Crystal, Symmetry, Case, Theory, Remark, ΔEf relative to the most stable H site (Ni-rich limit set by E_f = 0 for a native defect) [eV], ΔEf relative to the most stable H site (Al-rich limit set by E_f = 0 for a native defect) [eV], Relative formation energy of H (most stable site = 0) at chemical potentials midway between the two limits [eV]
Ni2Al3, P-3m1, "off-center H on Al's site, the 1a Al site", r2SCAN meta-GGA, not checked against measurements, 1.86, 2.52, 2.19